Calculated properties

Q: What does r²SCAN give for InRuSc [Cmcm, no. 63]?
A: The worst-axis resistivity scaling figure of merit ρ0 × λ is 64.0 ×10⁻¹⁶ Ω m².

Task: estimate the r²SCAN result for Cd₂YSbO₆ [R3, no. 146].
Answer: me* 0.31 m_0